{"compound": "2L InSe (parallel, AbbA BccB → AbbA CaaC midpoint)", "system": "compressed along the stacking direction at 4 GPa, stacking written bottom first, anions in caps", "method": "HSE06-D3(BJ) on r²SCAN+rVV10 geometries", "remark": "not checked against measurements; sensitive to the layer spacing, which this method didn't relax", "energy (enthalpy) relative to AbbA BccB stacking [meV per unit cell]": 76.32}